{"formula": "TaMoN (tantalum molybdenum nitride)", "sg": "Cm, no. 8", "xc": "optB88-vdW", "N(E) within ~0.2 eV of EF [states/eV per atom]": 0.609, "⟨vF⟩ [10⁵ m/s]": 3.679}
{"formula": "Sc4TiAs5", "sg": "I4/m", "case": "(110) surface, 11.9 Å film", "xc": "vdW-DF-cx", "N(E) within ~0.2 eV of EF [states/eV per atom]": 0.322}
{"formula": "Sc-Au compound ScAu5", "sg": "P-62m, no. 189", "case": "(10-10) facet, thickness t = 17.3 Å", "xc": "r2SCAN+SOC", "N(E) within ~0.2 eV of EF [states/eV per atom]": 0.461}
{"formula": "Mg-In-Ga compound Mg4In3Ga2", "case": "film, in (110) orientation,, thickness: approx. 8 Å, indexing: ordered cell", "xc": "DFT (LDA)", "N(E) within ~0.2 eV of EF [states/eV per atom]": 0.407}
{"formula": "Ba-Ga compound BaGa3", "sg": "P63/mmc, no. 194", "case": "(10-11) facet, thickness t = 10.9 Å", "xc": "DFT-PBEsol", "N(E) within ~0.2 eV of EF [states/eV per atom]": 0.463}
{"formula": "V-Mo-Mn compound V5MoMn4", "sg": "P4/mmm, no. 123", "case": "(101) facet, thickness t = 8.5 Å", "xc": "DFT-HSE06", "N(E) within ~0.2 eV of EF [states/eV per atom]": 0.478}
{"formula": "WAgCu", "case": "(100) film, about 11 Å thick, with Au for the outermost Ag", "xc": "AM05", "N(E) within ~0.2 eV of EF [states/eV per atom]": 0.615}
{"formula": "YIrSi (yttrium iridium silicide)", "sg": "Pnma, no. 62", "case": "(010) facet, thickness t = 6.3 Å", "xc": "HSEsol", "N(E) within ~0.2 eV of EF [states/eV per atom]": 0.427}